H-covered Si(001)-2×1, reaction H* + H* → H2(g) (recombinative desorption) at neighbouring atoms of two dimers in one row (Ge-H and Ge-H), 2.36 nm² supercell by RPBE//r²SCAN+rVV10 (remark: r2SCAN+rVV10 missed its lab check on barriers) → ΔE‡ 1.41 eV, reverse activation barrier measured from the adsorbed final state -0.02 eV, overall reaction barrier, maximum energy rise from any state to a subsequent state, including product desorption 1.43 eV
hydroxylated α-cristobalite SiO2(101) (single silanols, 4.9 OH/nm²), reaction O-H* + SiH2I2 → O-SiHI2* + H2 (first ligand exchange), cell area 1.63 nm² by r²SCAN+rVV10 (remark: this method missed its lab check on barriers) → activation energy from the adsorbed state 1.44 eV, energy of the activated complex with the isolated reactants taken as zero 0.91 eV, E(TS) − E(adsorbed products) 2.21 eV, effective barrier with desorption included (largest climb from any state to a later one along the reaction path) 1.44 eV
bare (100) facet of MgO, ligand transfer O* + SOCl2 → O-SOCl* + Cl*, which hands Cl to a top Mg atom (originally bonded to 5 O), 1.41 nm² supercell by RPBE//r²SCAN+rVV10 (remark: not checked against measurements; a lower path may exist; its electronic state is in doubt; the ligand ends on another atom; the saddle may be that of another motion) → activation energy from the adsorbed state 0.76 eV, relative energy of the transition state, with the separated reactants as zero 0.96 eV, reverse barrier (from the adsorbed state) 1.67 eV, overall activation energy, taken as the largest climb from any state to a later one 0.96 eV
β-Si3N4(0001) terminated with 6.0 NH2/nm² and 6.0 NH/nm², etch step (*N)2(*NH)SiF + H2O(g) + H2O(g) → (*N)2SiF(OH)···*NH2 + H2O(g) (H2O adding across the Si-N back bond (to *NH), with a second H2O as the proton's relay), 1.50 nm² supercell by ωB97M-V//r²SCAN+rVV10 (remark: r2SCAN+rVV10 missed its lab check on barriers; a lower path may exist) → activation energy from the adsorbed state 1.77 eV, relative energy of the transition state, with the separated reactants as zero 0.87 eV, reverse reaction barrier with the products still adsorbed 0.60 eV
Si(100)-(2×1):H with one H on each dimer atom, etch step (*Si)2(*SiH)SiH + H2O(g) → (*Si)2(*SiH)Si(OH) + H2(g) (H2O replacing H), 1.18 nm² supercell by ωB97M-V//r²SCAN+rVV10 (remark: r2SCAN+rVV10 missed its lab check on barriers) → activation energy from the adsorbed state 1.81 eV, relative energy of the transition state, with the separated reactants as zero 1.55 eV, reverse reaction barrier with the products still adsorbed 2.17 eV, overall activation energy with desorption included, taken as the largest climb from any state to a later one 1.81 eV
Ir(111) at a terrace loading of 3.9 Br/nm², etch step *IrBr + *Br → IrBr2(g) (the Ir is an adatom, and takes Br from the terrace), 1.02 nm² supercell by RPBE//r²SCAN+rVV10 (remark: not checked against measurements; its electronic state is in doubt) → kinetic barrier 0.01 eV, reverse reaction barrier with the products still adsorbed 0.18 eV
bare (0001) face of ruthenium, reaction RuCpEt(CO)2 → C9H9O2Ru* + H* (by C-H scission; RuCpEt(CO)2 = dicarbonyl(cyclopentadienyl)(ethyl)ruthenium), surface cell area 1.01 nm² by optB88-vdW//r²SCAN+rVV10 (remark: r2SCAN+rVV10 missed its lab check on barriers; a lower path may exist) → activation barrier from the adsorbed state 0.32 eV, transition-state level, with the zero of energy at the separated reactants -2.23 eV
hydrogen-covered GaN(0001), reaction CH3(g) + H* → CH4(g) (abstraction by a radical) at a surface Ga atom, 0.75 ML H coverage, 1.05 nm² surface cell by RPBE//r²SCAN+rVV10 (remark: r2SCAN+rVV10 missed its lab check on barriers) → activation energy from the adsorbed state 0.72 eV, ΔE‡ measured from the infinitely separated reactants 0.36 eV, reverse activation barrier measured from the adsorbed final state 1.50 eV
bare GaAs(001)-β2(2×4), reaction Ga(C2H5)3(g) → Ga(C2H5)2* + C2H5* (dissociative adsorption) at the two atoms of one dimer (bare As and bare As), dimer in the top layer, surface cell of 2.55 nm² by rev-vdW-DF2//r²SCAN+rVV10 (remark: r2SCAN+rVV10 missed its lab check on barriers) → activation energy from the adsorbed state 1.12 eV, ΔE‡ measured from the infinitely separated reactants 0.38 eV, reverse barrier height E_b,rev 1.75 eV, overall reaction barrier, maximum energy rise from any state to a subsequent state 1.12 eV
bare InN(11-20) surface, reaction Ga (adatom) + In (top layer) → Ga (top layer) + In (adatom) (an adatom's exchange into the top layer), 1.40 nm² supercell by HSE06-D3(BJ)//r²SCAN+rVV10 (remark: not checked against measurements; its electronic state is in doubt) → activation energy referenced to an intermediate 1.30 eV, reverse barrier height E_b,rev 2.28 eV, overall reaction barrier, maximum energy rise from any state to a subsequent state 1.30 eV
H-covered 4H-SiC(0001) with bilayer steps, apart from the reacting sites, reaction SiH2(g) → SiH2* (addition to dangling bonds; the Si atom bridges the two sites) at an atom of a step's edge and the lower terrace's nearest (bare C and bare Si), 2.62 nm² supercell by r²SCAN+rVV10 (remark: this method missed its lab check on barriers; no saddle was found) → forward barrier from the beginning of the reaction path 0.00 eV
amorphous Al2O3 surface with an OH density of 7.2 nm⁻², reaction C2H3O2* + H* → AcOH at a full inhibitor layer of acetic acid (bound by AcOH + OH* → C2H3O2* + H2O; 5.4 per nm²), surface cell area 1.11 nm² by optB88-vdW//r²SCAN+rVV10 (remark: r2SCAN+rVV10 missed its lab check on layers' densities and losses; an unconfirmed saddle; one patch of a glass that a learned potential made; the slab has a lower form) → energy barrier to reaction 1.64 eV
bare (110) face of molybdenum, reaction C5H7N2* + H2 → IMe + H* at a full inhibitor layer of 1,3-dimethylimidazol-2-ylidene (bound by IMe → C5H7N2* + ½ H2; 2.6 per nm²), surface cell area 1.54 nm² by r²SCAN+rVV10 (remark: this method missed its lab check on layers' densities and losses; a lower path may exist; the saddle may be that of another motion) → activation barrier from the adsorbed state 0.71 eV, transition-state level, with the zero of energy at the separated reactants 0.61 eV, largest barrier from a minimum on the path itself 1.52 eV
pristine amorphous InGaZnO4, etch step *InF + HF(g) → *InF-F + H (on 1 O) (HF splitting its H-F bond; once the site has reacted with 1 HF), at a site with one In that starts bonded to O at 1.98, O at 2.07, O at 2.15, O at 2.56 and F at 2.09 Å, 1.16 nm² cell by r²SCAN+rVV10 (remark: not checked against measurements; no saddle was found; one patch of a glass that a learned potential made; the barrier from the intact adsorbed state is unknown) → forward barrier from the starting geometry of the path 0.00 eV
F-terminated bixbyite In2O3(111) (10.1 F nm⁻²), etch step *InF4 + *O + HF(g) + HF(g) → *InF4-F + *O-H + HF(g) (HF splitting its H-F bond over InF4 and O, with a second HF as the proton's relay), 1.78 nm² supercell by rev-vdW-DF2//r²SCAN+rVV10 (remark: not checked against measurements; a barrierless path may exist; a higher saddle may lie on the way; other bonds change too; the saddle covers only a later part of the step; the saddle may be that of another motion; the surface has many forms, and lower ones may exist) → activation energy from the adsorbed state 0.58 eV, overall activation energy with desorption included, taken as the largest climb from any state to a later one 0.99 eV
bare (111) face of platinum, reaction Mo(cht)(CO)3 → Mo(cht)(CO)2* + CO* (Mo(cht)(CO)3 = tricarbonyl(cycloheptatriene)molybdenum), surface cell area 1.07 nm² by optB88-vdW//r²SCAN+rVV10 (remark: r2SCAN+rVV10 missed its lab check on barriers; a lower, reacted state exists; crowded by its periodic images; its electronic state is in doubt; the adsorbed molecule has a nearly broken bond) → activation barrier from the adsorbed state 0.59 eV